Simulation summary

Q: What does HISS give for a (11-20)-oriented surface of BiCaBa2O6 (R-3, No. 148) (d_slab = 6.1 Å)?
A: The density of states within about 0.2 eV of the Fermi level is 0.584 states/eV per atom.

Task: estimate the HSE06 result for a (100)-oriented surface of Au2RhSc (I4/mmm, No. 139) (d_slab = 9.7 Å).
Answer: density of states within about 0.2 eV of the Fermi level 0.346 states/eV per atom